Calculations on substitutional germanium on the antimony site (Ge_{Sb}) in BeNaSb (P63/mmc, no. 194) (1 of 8 replaced) with DFT-r2SCAN yield a lattice parameter a of 4.126 angstrom, a length of lattice vector c of 9.227 angstrom, an average bond length at the dopant site (3 nearest neighbors) of 2.261 angstrom and a change in cell volume per atom of -2.103 %.
With DFT-r2SCAN, we obtain for CrSi2-type NbGe2 a lattice parameter a of 4.980 angstrom and a length of lattice vector c of 6.775 angstrom. Experimentally, NbGe2 (P6422) has a = 4.967, c = 6.784 Å (CrSi2 type).
Calculations on substitutional germanium on the tin site (Ge_{Sn}) in Sn3LaBa4O12 (Im-3m, no. 229) (1 of 6 replaced) with DFT-r2SCAN yield a lattice parameter a of 8.482 angstrom, an average bond length at the dopant site (6 nearest neighbors) of 1.957 angstrom and a change in cell volume per atom of -1.914 %.
With DFT-r2SCAN, we obtain for Zr substituting for Pt in L12 Pt3Ag (Pm-3m) (1 in 24) a lattice parameter a of 3.982 angstrom, an average bond length at the dopant site (12 nearest neighbors) of 2.812 angstrom and a change in cell volume per atom of 1.038 %.